Simulation summary

Crystal & Space group & Case & Functional & Remark & Isotropic ¹⁷O hyperfine coupling a [MHz] & Axial ¹⁷O hyperfine coupling b (A∥ = a + 2b) [MHz] & Quadrupole coupling eQVzz/h of ¹⁷O [MHz] & Net spin on the atom (in its Voronoi cell) [electrons] \\
\hline
polar orthorhombic hafnia & #29 & Sr–Sr defect pair (Sr$_\text{Hf}$–Sr$_\text{Hf}$), charge 0, spin 1, about C1 symmetry, nucleus: O with 1 O at 1.46 Å, 2 Hf at 2.09 to 2.56 Å and 2 Sr at 2.39 to 2.48 Å, part of the defect, 3.35 Å from the atom with the most spin & DD-PBE0 on HSE06 geometries & the electron may be partly the host's own & 0.26 & -0.35 & -19.1 & 0.001 \\